Computed values

Crystal & Space group & Case & Theory & Work function [eV] \\
\hline
TiCoNi$_{2}$Al$_{2}$ & Cmmm & (010) slab, 18.6 Å slab & vdW-DF2 & 4.66 \\